Computed values

Calculations on the band of the bend of NH bonded to C and Si (the lower in wavenumber of 2 such; one mode per cell) at the reacting site before the step O-SiH2(NHtBu)* + H2O → O-SiH2(OH)* + tBuNH2 (earlier: SiH2(NHtBu)2 binds at O-H and loses NHtBu as tBuNH2) on amorphous InGaZnO4 with 6.9 OH/nm² (cell area 1.2 nm²) with rev-vdW-DF2 (remark: such values missed their lab check in r2SCAN+rVV10; one small patch, and a learned potential made the glass) yield a harmonic frequency ω of 859 cm-1. With DFT-r2SCAN, we obtain for O on N's site in wurtzite AlN (P63mc) (net spin 0 μB at charge +1 and 1 μB at charge 0) (remark: one charge is never the lowest (negative U); such values missed their lab check) a Franck–Condon energy E_FC in final charge state +1, from the ground-state geometry of initial charge state 0 of 1.59 eV, a HR factor, q = +1, starting at the q = 0 geometry of 27, an energy of the effective phonon mode at charge +1, 1D configuration coordinate for the +1/0 transition of 55 meV, an energy of the effective phonon mode at charge 0, 1D configuration coordinate for the +1/0 transition of 51 meV and an emission FWHM at 0 K for hole capture in charge state 0 of 0.76 eV. With DFT-PBEsol, we obtain for niobium atoms randomly occupying aluminum lattice sites in ruthenium aluminide (No. 221) (c = 2.8/100 per lattice site, or 6% relative to Al sites only) a d_min(Nb–Nb) of 3.11 angstrom, a minimum interatomic distance r_min for Nb-Al pairs of 2.91 angstrom, a minimum interatomic distance r_min for Nb-Ru pairs of 2.58 angstrom, a d_min(Al–Al) of 2.93 angstrom, a minimum interatomic distance r_min for Al-Ru pairs of 2.55 angstrom and a d_min(Ru–Ru) of 2.90 angstrom. With ωB97M-V/SMD//B3LYP-D4, we obtain for the aqueous oxidation of the Si-Sb bond of Si(OH)3-SbH2 (a cluster model of antimony-doped silicon) by peracetic acid (concerted oxidation with 3 additional explicit waters, etchant concentration 1 mol L⁻¹) (remark: this method missed its lab check) an electronic energy of the reactant complex relative to the isolated reactants of -40.6 kJ/mol, an electronic energy of the transition state relative to the separated reactants (Si-O forms, Sb-O forms, Si-Sb breaks, O-O breaks and H transfer) of 15.7 kJ/mol and an electronic energy ΔE of the product complex referenced to the free reactants of -492.1 kJ/mol. Calculations on a short-circuited Ir(001)/PbZr0.5Ti0.5O3(001)/Ir(001) capacitor with a tetragonal P4mm film (16 cation planes thick, ending in (Zr,Ti)O2 below and PbO above, ordered alloy, fcc Ir strained to fit the film, abrupt single-domain model) with RPBE on r²SCAN+rVV10 geometries (remark: not checked against measurements; a band edge is near the Fermi level in r2SCAN+rVV10, so carriers may spill into the film) yield an up-minus-down polarization difference in n-type SBH, averaged over both electrodes of 0.42 eV. Calculations on the gas-phase Rh(C2H4)2(acac) + SiH2Cl2 oxidative addition yielding RhH(SiHCl2)(C2H4)2(acac) (acac: acetylacetonate) with transition-state theory with Eckart tunneling on r²SCAN-D4//ωB97X-D3(BJ) (remark: the same calculation in ωB97M-V missed its lab check on rates; may be far slower at low pressure) yield a log10 k_HPL at 100 °C (k in cm³/molecule/s) of -16.2, a log10 k_HPL at 200 °C (k in cm³/molecule/s) of -16.0, a log10 k_HPL at 300 °C (k in cm³/molecule/s) of -15.9 and a log10 k_HPL at 400 °C (k in cm³/molecule/s) of -15.8. With PBEsol on HSE06 geometries, we obtain for nickel on the hafnium site (Ni_Hf) in hafnon (hafnium silicate) (charge 0, spin 1, about C1 symmetry, nucleus: Si with 4 O at 1.61 to 1.64 Å, 3.58 Å from the atom with the most spin) (remark: the isotropic part lacks core polarization) a ²⁹Si a_iso of -7.55 MHz and a silicon-29 dipolar hyperfine coupling constant (A∥ − A_iso)/2 of -0.96 MHz. Calculations on an iron interstitial (Fe_i) in diamond-cubic germanium (No. 227) (at the measured lattice, charge +1, spin 3/2, about C3v symmetry, nucleus: Ge with 4 Ge at 2.44 to 2.49 Å and 1 Fe at 2.92 Å, 2.92 Å from the atom with the most spin, mean of 3 alike) with PBEsol on HSE06 geometries yield a Voronoi spin population of the atom of -0.011 electrons. Calculations on the gas-phase reaction Ru(dmpd)2 + Si(OH)(NH2)3 → Ru(OSi(NH2)3)(dmpd) + Hdmpd (second reactant: a molecular model of a silanol on nitride; surface modeled: silicon nitride; Hdmpd: 2,4-dimethyl-1,3-pentadiene, dmpd: 2,4-dimethylpentadienyl) with ωB97M-V//ωB97X-D3(BJ) yield an Eckart transmission coefficient for the highest-energy transition state at 100 °C of 1, an Eckart transmission coefficient for the highest-energy transition state at 200 °C of 1, an Eckart transmission coefficient for the highest-energy transition state at 300 °C of 1 and an Eckart transmission coefficient for the highest-energy transition state at 400 °C of 1. With LC-ωPBE-D3(BJ)/SMD//B3LYP-D4, we obtain for the oxidation of the Si–Ge bond in Si(GeH3)2(OH)-GeH3 (a cluster model of SiGe) by aqueous H2O2 in the presence of HCl (stepwise oxidation by 1 molar preassociated etchant with 3 added explicit waters) (remark: this method missed its lab check; a structure keeps a stray imaginary mode; ωB97M-V's barriers for Ge and SiGe are far above those from measured etch rates) a Δ‡G at 25 °C (greatest increase from the reactants or any preceding local minimum) of 122.8 kJ/mol and a log10 of the Eyring rate constant per bond (s⁻¹) at 25 °C and 1 M preassociated etchant of -8.7. Calculations on vacancy-mediated hafnium diffusion in ruthenium monosilicide (No. 221) (Si-site substitutional–vacancy pair, vacancy also on the Si site) with RPBE on r²SCAN geometries (remark: not checked against measurements) yield a solute–vacancy binding energy (positive = attractive) of 0.22 eV. Calculations on Ag solute at the fcc Ir Σ7 (321)[-111] STGB (substitutional solute on the Ir site, 1.21 atoms nm⁻²) with DFT-r2SCAN yield a nearest-neighbor Ag-Ir distance (shortest) of 2.63 angstrom, a Q_Bader of solute Ag of 0.19 e and a change in grain boundary normal expansion with respect to the clean boundary of 0.03 angstrom.